Computed values

LDA predicts that MoPtS4 (P-6m2, hexagonal) has a DOS near EF (about ±0.2 eV) of 0.540 states/eV per atom.

GGA-PBEsol gives WMo (Cmmm) (+1.5% uniaxial strain along [001]) a DOS near EF (about ±0.2 eV) of 0.527 states/eV per atom, an average Fermi velocity of 8.043 10⁵ m/s and a longitudinal stress in uniaxial tension (+) or compression (−) of 5.040 GPa.

r²SCAN predicts that ordered Sn0.3Ge0.4Si0.3 (Cm, monoclinic) (-1% biaxial strain in the (001) plane) has a unit-cell edge length a of 13.61 Å, a unit-cell parameter b of 4.088 Å, a cell length c of 10.13 Å, a ρ of 4.908 g/cc, a mean NN distance of 2.467 Å and a d_min(Sn–first shell) of 2.554 Å.

PET-OMAD-S (machine-learned potential) predicts that Na2Mg2CSe (Pmm2, orthorhombic) has a volume of 21.7 Å³/atom.